Computed values

[HSE06 hybrid DFT] Sr2CaNi3Si6 in C2/m: volume = 18.5 Å^3/atom
[GGA-PBEsol] ScRh2Cu in P4/mmm: resistivity ρ at 300 K = 24.1 μΩ cm